{"formula": "V2PdAgS4(11-20) surface", "sg": "#164", "case": "6.2 Å thin film", "xc": "DFT (PBEsol)", "work function [eV]": 4.70}
{"formula": "YZn2Ga2(100) surface", "sg": "#139", "case": "12.1 Å thin film", "xc": "DFT (LDA)", "work function [eV]": 4.31}